Calculated properties

BeCd3S2Se2 (space group R3m, no. 160), +1% biaxial strain in the (10-10) plane, other dimensions held by r²SCAN => average nearest-neighbor distance 2.430 Å, smallest first-neighbour distance of cadmium 2.535 Å, longest Cd bond length in the first coordination shell 2.649 Å
Ag4Sn (space group I4/m, no. 87) by GGA-PBEsol => K_0 105 GPa
W2S3O3 (space group C2/m) by HSEsol (remark: doubtful: the cell and its end members may not have kept one structure) => ΔH_mix relative to WO3 (P4/nmm) and WS3 (P4/nmm) 39.30 meV atom⁻¹
K2LiScI2Br4 (space group I4/m, no. 87), +0.75% biaxial strain in the (110) plane by r²SCAN (remark: without LO-TO splitting) => highest-frequency Γ mode without LO–TO splitting 260 cm^-1